DFT results

We ran r²SCAN+rVV10 on r²SCAN geometries on one impact of a neutral 6.8 eV Xe atom on bare Pt(111) slab (incident at 30° from the normal, on a line that passes 1.24 Å from Pt at the top and 1.32 Å from Pt at the top, slab at 0 K, at the moment of the greatest force on the projectile) (remark: not checked against measurements; one trajectory, not a mean) and found that its potential energy with respect to the substrate at rest and the projectile at infinite separation is 2.92 eV.

When one impact of a neutral 50 eV Ar atom on bare W(110) slab (incident along the normal, on a line that passes 0.87 Å from W at the top and 0.84 Å from W 2.1 Å below the top, slab at 0 K, at the moment of the greatest force on the projectile) is calculated with r2SCAN (remark: not checked against measurements; one trajectory, not a mean), the potential energy with respect to the substrate at rest and the projectile at infinite separation is 29.31 eV.

We ran r2SCAN on one impact of a neutral 25 eV Ar atom on initially clean buckled-dimer Si(100)-p(2×2) with 13.5 F atoms added per nm² (incident along the normal, aimed at a point 0.1 Å from the highest Si atom, on a line that passes 1.30 Å from F 0.8 Å above the top and 1.50 Å from F 0.6 Å above the top, slab at 0 K, at the moment of the greatest force on the projectile) (remark: not checked against measurements; one trajectory, not a mean) and found that its potential energy with respect to the substrate at rest and the projectile at infinite separation is 12.99 eV.

When one impact of a neutral 42 eV Ar atom on graphite (0001) (incident along the normal, on a line that passes 0.70 Å from C at the top and 0.72 Å from C at the top, slab at 0 K, at the moment of the greatest force on the projectile) is calculated with RPBE on r²SCAN geometries (remark: not checked against measurements; one trajectory, not a mean), the potential energy with respect to the substrate at rest and the projectile at infinite separation is 20.10 eV.

When one impact of a neutral 25 eV Ar atom on chlorinated monoclinic HfO2(-111), with 2.3 terminal Cl and 6.9 bridging Cl per nm² (incident along the normal, on a line that passes 0.48 Å from Cl 1.1 Å above the top and 1.72 Å from Hf 0.6 Å below the top, slab at 0 K, at the moment of the greatest force on the projectile) is calculated with r2SCAN (remark: not checked against measurements; one trajectory, not a mean), the potential energy with respect to the substrate at rest and the projectile at infinite separation is 11.61 eV.